Calculated properties

Within HSE06 on r2SCAN geometries, InSb (F-43m) at a substitutional Tl doping level of 4.5×10²⁰ cm⁻³ (In-site dopant fraction x = 3.12%) (periodic array of neutral dopants, at the undoped r2SCAN+rVV10 lattice, no spin-orbit coupling) (remark: not checked against measurements) is found to have a doped-to-undoped conduction band velocity ratio at the filling level for one electron per dopant, corrected for supercell band folding of 1, an unfolded conduction-band spectral weight at the Fermi level expected for one electron per dopant of 98 %, a thallium admixture in the conduction band at the level reached if each dopant gave one electron of 4.4 % and a projected weight of the undoped conduction band on the atom to be replaced, at the level one electron per dopant would reach of 1.7 %.
Within HSEsol, a Zn-on-In substitution adjacent to interstitial H in bixbyite In₂O₃ (in its lowest form at each charge) (remark: not checked against measurements) is found to have an E(+1/0) - E_VBM of 0.32 eV, a ∂(ε(+1/0) − E_VBM)/∂P of -11 meV/GPa and a pressure coefficient of the energy separation from the (+1/0) level up to the CBM of 46 meV/GPa.
A B-on-Si substitution adjacent to a Hf-on-Si substitution in beta-Si₃N₄ (charge 0, spin 1/2, about Cs symmetry, nucleus: N with 1 B at 1.59 Å, 1 Si at 1.76 Å and 1 Hf at 2.04 Å, with the most spin) was studied in DD-PBE0 on HSE06 geometries, where its isotropic part of the nitrogen-14 hyperfine tensor equals 25.1 MHz, its nitrogen-14 anisotropic hyperfine parameter (A∥ − a)/2 equals 34.7 MHz, its ¹⁴N nuclear quadrupole coupling constant equals 4.45 MHz and its ∫(ρ↑ − ρ↓) dV over the atom's Voronoi cell equals 0.704 electrons.
The reaction O-Ge(OMe)3* + Te(SiMe3)2 → O-Ge(OMe)2(Te(SiMe3))* + SiMe3(OMe) (ligand swap with a co-reactant; following O-H* + Ge(OMe)4 → O-Ge(OMe)3* + MeOH; the grafted Ge is bonded to one O of the surface) on α-cristobalite SiO₂(101) with a single-silanol surface concentration of 4.9 × 10¹⁴ cm⁻² (1.63 nm² cell) was studied in RPBE//r2SCAN+rVV10 (remark: not checked against measurements; a higher saddle may lie on the way), where its reaction barrier with respect to the adsorbed initial state equals 1.44 eV, its ETS relative to the separated reactants equals 1.95 eV, its reverse barrier height measured from the adsorbed product state equals 2.21 eV and its effective barrier with desorption included (largest climb from any state to a later one along the reaction path) equals 1.95 eV.
Within r2SCAN+rVV10, a t-Hf₀.₅Zr₀.₅O₂ (100) slab in vacuum (P42/nmc, 8 cation layers) (indexed on a 3.6 × 3.6 × 5.2 Å cell, Hf and Zr in alternate planes, with 3 HF taken up on each face per 37 Å² cell) (remark: not checked against measurements; it may have no barrier to the lower form; sensitive to the arrangement of H; only metastable) is found to have a mean bond distance of OH bridging 3 cations on the side with the lower vacuum level of 2.27 Å, a mean QTAIM charge of OH bonded to 3 cations at the surface with the lower vacuum energy level of -0.67 e, an average bond length of H₂O bonded to 1 cation on the surface with the lower vacuum level of 2.17 Å and a mean Bader charge on H₂O coordinated to 1 cation on the lower-vacuum-level side of 0.06 e.
Within harmonic transition-state theory on r2SCAN+rVV10//rev-vdW-DF2, the reaction Zr(CH3O)(MeCp)(CH3)* → Zr(CH3O)(CH3)* + (MeCp)* on Al-terminated D023-ZrAl3(110) (remark: the same calculation in rev-vdW-DF2 missed its lab check on barriers; the barrier may be too low, as DFT didn't follow the whole path; a much lower path may exist) is found to have a log₁₀ of the forward rate constant kf (s⁻¹) at 200 °C of -3.0, a log₁₀ of the forward rate constant kf (s⁻¹) at 300 °C of -0.2, a log₁₀ of the forward rate constant kf (s⁻¹) at 400 °C of 1.8 and a base-10 logarithm of the per-site reverse rate constant in s⁻¹ at 300 °C and unit coverages of 5.7.
Within r2SCAN on HSE06 geometries, a Ni-on-Ti substitution in rutile TiO₂ (charge -1, spin 1/2, about C2h symmetry) is found to have a net unpaired spin on all nickel atoms combined of 0.91 electrons, a net unpaired spin on all oxygen atoms combined of -0.02 electrons and a net unpaired spin on all titanium atoms combined of 0.11 electrons.
An O atom (bonded to 2 In and 2 Zn; to 2 In and 1 Zn without the defect; 3.03 Å from the defect) at an O vacancy (charge +2; the missing O was bonded to 2 In and 2 Zn; nearest metals Zn at 1.9 Å, In at 1.9 Å, Zn at 2.0 Å, In at 2.5 Å and Zn at 3.0 Å) in amorphous ternary oxide containing indium and zinc in a mole ratio of 1 to 2 was studied in r²SCAN (remark: such values missed their lab check; a learned potential made the glass), where its NQCC C_Q for ¹⁷O equals -3.03 MHz and its electric field gradient asymmetry parameter equals 0.69.
The etch step *Al + *OH + HF(g) + HF(g) → *Al-F + HF(g) + H2O(g) (HF turning OH into H2O, with a second HF as the proton's relay) on OH- and H-covered (101̄0) face of AlN (one OH on each topmost aluminum, one H on each topmost nitrogen) (0.93 nm² cell) was studied in transition-state theory on RPBE//r2SCAN+rVV10 (remark: not checked against measurements; the surface is metastable, as it has a lower form), where its log10 of the rate constant in s⁻¹ for passage from the adsorbed state through the TS at 25 °C equals 3.6, its log10 of the rate constant in s⁻¹ for passage from the adsorbed state through the TS at 250 °C equals 7.1 and its log10 of the rate constant in s⁻¹ for passage from the adsorbed state through the TS at 600 °C equals 9.0.
A Zn-on-Y substitution in cubic Y₂O₃ (Ia3̄) (charge -2, spin 1/2, on the Y site with 6 O at a mean 2.28 Å, about C1 symmetry, nucleus: Zn with 3 O at 2.00 to 2.07 Å, part of the defect and with the most spin) was studied in HSE06 (remark: this charge is never the stable one), where its zinc-67 nuclear quadrupole coupling constant (NQCC) equals 26.9 MHz, its asymmetry parameter η equals 0.33, its ∫(ρ↑ − ρ↓) dV over the atom's Voronoi cell equals 0.342 electrons, its s contribution to the site's PAW-sphere spin magnetisation equals 0.069 electrons, its p-projected spin magnetization within the atom's PAW sphere equals 0.055 electrons and its Nd↑ − Nd↓ in the atom's PAW sphere equals 0.015 electrons.
the H-transfer step from adsorbed CHC(O)CCHO to the Ir(100) surface, CHC(O)CCHO* → CC(O)CCHO* + H* was studied in rev-vdW-DF2 (remark: this method missed its lab check), where its ETS − EIS, with the adsorbed reactant as initial state equals 1.06 eV.
Within LDA, Mg:Hf₀.₇₅Zr₀.₂₅O₂ in the antipolar Pbca phase, 6.25 cation% Mg, with compensating V_O on 3.12% of O sites (stress-free, one quasi-random Hf23Zr7Mg2O62 cell) (remark: not checked against measurements) is found to have a relative energy with respect to the ferroelectric Pca2_1 phase of -17.1 meV per formula unit.
Within HSE06-D3(BJ)//r2SCAN+rVV10, the reaction CH3* → CH3(g) (desorption of a radical) at a surface In atom on otherwise clean InAs(110) surface (a neighbouring As bears nothing, 1.57 nm² cell) (remark: not checked against measurements) is found to have an energy of desorption of 1.13 eV.
Within PBEsol, antipolar orthorhombic (Pbca) Hf0.5Zr0.5O2 with Al on 3.12% of the cation sites, Gd on 3.12% of the cation sites and compensating vacancies on 1.56% of the O sites (stress-free, one quasi-random Hf15Zr15AlGdO63 cell) (remark: not checked against measurements) is found to have a relative energy with respect to the ferroelectric Pca2_1 phase of -15.1 meV per formula unit.
[BaF(H₂O)₇]⁺(aq) (dodecahedral, singlet) was studied in ωB97M-V/SMD//B3LYP-D4 with 12 explicit outer waters, where its combined IAO charge of all outer-sphere H2O molecules equals 0.24 e.
Within r²SCAN, a Si dangling bond (backed by three Si, a centre of the Pb family) near the interface of HfO2/SiO2 on Si(110) (0.9 Å into the Si from interface 1, the upper (110) face of Si against SiO2, total charge 0, reaction: Si• + H2 → Si-H + H) (remark: one path at one site in one model; the same calculation in HSE06 missed its lab check) is found to have an energy of the separated products relative to the separated reactants of 1.66 eV.
Within rev-vdW-DF2//r2SCAN+rVV10, hydroxylated m-ZrO₂(001) (7.5 bridging OH nm⁻²) after exchange of 3.7 OH nm⁻² for Cl (1.07 nm² cell) is found to have a vacuum-level shift ΔE_vac from the unmodified surface, with the slab-interior potential as reference of 0.79 eV.
Within PBEsol, polar Pca2₁ ZrO₂ containing Ga on 12.5% of cation sites together with compensating O-site vacancies on 3.12% of O sites ((111) film at +2% biaxial strain, one quasi-random Zr28Ga4O62 cell, lowest unconstrained path found for polarization reversal in 32 formula units) (remark: not checked against measurements; the polar phase is strongly distorted) is found to have a switching barrier Eb of 54.2 meV per formula unit.
The band of the Si-O stretch of OH bonded to Si (5 modes per cell) at the reacting site before the step O-H* + MoO2Cl2 → O-MoO2Cl* + HCl on Si(111) with each topmost Si atom capped by a single OH group (1.2 nm² cell) was studied in r2SCAN+rVV10 (remark: not checked against measurements; an idealized termination), where its out-of-plane IR intensity per cell equals 230 km/mol.
An ordered monolayer of the thiol C8H18S (R-SH → RS* + H*, R = octyl, H* on a surface anion) on bare α-Al2O3(1-102) (2.74 molecules per nm², 2 per cell) was studied in rev-vdW-DF2 (remark: this kind of calculation missed its lab check; such tilts were far too large), where its average tail tilt angle from the surface normal equals 63.5 degrees.
Within G0W0@ωB97X-D3(BJ)//ωB97X-D3(BJ), gaseous ZnEt2(py) (name: diethyl(pyridine)zinc) is found to have a BE of occupied level 1 (levels counted from the highest, degeneracies grouped) of 8.0 eV.
Within harmonic transition-state theory on rev-vdW-DF2, the reaction Al(C2H5)3* → Al(C2H5)2* + C2H5* on Al/Ir-terminated IrAl(110) precovered with 2.9 PF3 per nm² (1.02 nm² cell) (remark: this method missed its lab check on clean surfaces' barriers; a bond is so stretched that an adsorbate may be little more than its pieces; an adsorbed state may be short-lived; it may split as it lands; the barrier may be far too high, as the path may not begin at the reactant's lowest pose; the saddle has no imaginary mode on a rigid slab; may be too fast, as any rise to the separated fragments isn't counted) is found to have a log₁₀ of the forward rate constant kf (s⁻¹) at 200 °C of 7.9, a log₁₀ of the forward rate constant kf (s⁻¹) at 300 °C of 8.7 and a log₁₀ of the forward rate constant kf (s⁻¹) at 400 °C of 9.3.
Within PBEsol, the band of the symmetric C-H stretch of CH3 bonded to O (one mode per cell) at the reacting site before the step OMe* → H2C=O* + H* (earlier: OMe is adsorbed alone) on bare Mo(110) (1.1 nm² cell) is found to have an average length of the stretching bonds of 1.103 Å.
Within optB88-vdW//rev-vdW-DF2, CHOH* on tmm-precovered Ru(0001) (2.9 tmm/nm²) (1.02 nm² cell, tmm: trimethylenemethane) (remark: the same calculation in rev-vdW-DF2 missed its lab check on clean surfaces; an adsorbed state may be short-lived) is found to have a ΔE_form with CH₄, H₂O and H₂ gases as the energy reference of 1.80 eV and a ΔΔE_ads vs. clean surface (positive = weaker binding) of 0.63 eV.
an O vacancy near the interface of HfO2 on Ge(001) (1.2 Å into the amorphous HfO2 from interface 1, the upper (001) face of Ge against HfO2, total charge +1, reaction: H in the O vacancy → the vacancy + H on a nearby anion) was studied in r²SCAN (remark: one path at one site in one model; the products have a lower arrangement; not checked against measurements), where its reverse activation energy equals 0.41 eV and its ΔE_rxn equals -0.09 eV.
Within r²SCAN, GaAs (F-43m) with Pb on 3.12% of the Ga sites (6.9×10²⁰ cm⁻³) (periodic array of neutral dopants, at the undoped r2SCAN lattice, site symmetry -43m) (remark: not checked against measurements) is found to have a mean radius R1 of the first coordination shell of Pb of 2.716 Å, a deviation of the lead position from the ideal site of 0.00 Å and an average nearest-neighbor distance of the replaced atom in the undoped crystal of 2.454 Å.
Be on Al's site next to interstitial H in zinc-blende AlAs (F-43m) (charge 0, atom: Be with 3 As at 2.23 Å, part of the defect) was studied in r²SCAN, where its QTAIM atomic charge of Be in the ground state equals 1.54 e.
An In atom (bonded to 5 O; 3.61 Å from the defect) at an O vacancy with one H 2.9 Å away (charge -1; as H on metal; the missing O was bonded to 2 In, 1 Ga and 1 Zn; the metals nearest to the vacant site are In at 1.4 Å, Ga at 1.7 Å, In at 2.5 Å, Zn at 2.5 Å and In at 3.6 Å) in amorphous In-Ga-Zn oxide (In:Ga:Zn = 3:1:1) was studied in HSE06 on r2SCAN geometries (remark: such values missed their lab check, which had only other elements; a learned potential made the glass; metals trap two of the electrons, and in HSE06 such forms are almost never as stable as charge +1), where its QCC C_Q for In-115 equals -266 MHz.
Within RPBE//rev-vdW-DF2, the H-elimination step cyclo[C(CHCH)CH(O)CHCHCH]* → cyclo[C(CHC)CH(O)CHCHCH]* + H* on an Rh(100) slab (remark: not checked against measurements) is found to have a reaction energy with each species adsorbed separately of 0.03 eV.
the 8-cation-layer α-Al₂O₃(011̄2) slab (corundum, R3̄c) in vacuum (indexed on a 4.8 × 4.8 × 13.0 Å cell, 2×2 cell, bare, doped with 1 La for Al per 97 Å² cell, dopants in the outermost cation layer) was studied in PBEsol on r2SCAN+rVV10 geometries (remark: not checked against measurements), where its solution energy (taking up hexagonal La2O3 and giving off corundum) equals -0.494 eV per La and its vacuum-level offset of the doped film minus that of the undoped film (dopant-side face relative to the opposite face) equals -1.24 eV.
The recoil ejection of HfF from the surface of hydroxylated monoclinic HfO2(001), with 7.6 bridging OH per nm², then modified (added HF: 5.7 per nm²) (kick along the outward normal to the group HfF as a whole, which has 5 Hf-O and 1 Hf-F bonds to the surface and whose Hf lies 1.93 Å below the highest atom, 1.06 nm² cell at 0 K, one trajectory after a recoil of 13.02 eV, the departing fragment being the kicked atoms with any ligands that hung on them, less any that have broken away) was studied in r2SCAN molecular dynamics (remark: may be off, as the trajectory didn't conserve energy well), where its normal kinetic energy of the departing fragment at 200.8 fs equals 0.77 eV, its normal kinetic energy of the departing fragment at 263.8 fs equals 0.53 eV, its normal kinetic energy of the departing fragment at 347.6 fs equals 0.28 eV, its normal kinetic energy of the departing fragment at 435.7 fs equals 0.33 eV and its normal kinetic energy of the departing fragment at 515.44 fs equals 0.39 eV.
The reaction F* + H* → HF(g) (recombinative desorption) at facing atoms of two dimer rows (Ge-F and Ge-H) on otherwise hydrogen-terminated Ge(001) 2x1 surface (2.56 nm² cell) was studied in transition-state theory on HSE06-D3(BJ)//r2SCAN+rVV10 (remark: r2SCAN+rVV10 missed its lab check on barriers; a state with two lone dangling bonds may have a lower, spin-polarized form), where its log10 k (k in s⁻¹) at 300 °C equals -5.8, its log10 k (k in s⁻¹) at 400 °C equals -2.9 and its log10 k (k in s⁻¹) at 500 °C equals -0.8.